Computed values

| compound | method | remark | d(ad–W), shortest, most stable site [Å] | adsorption height at the most stable site, measured from the clean surface's topmost atom [Å] | net atomic charge from Bader analysis at the most stable site [e] | adatom local spin magnetic moment, magnitude, by Hirshfeld analysis at the energetically most favourable site [μ_B] |
|---|---|---|---|---|---|---|
| single copper adatom on W(110) whose surface layer is a quarter Al | r2SCAN+rVV10 | the added element's arrangement is assumed | 2.50 | 1.59 | -0.30 | 0.00 |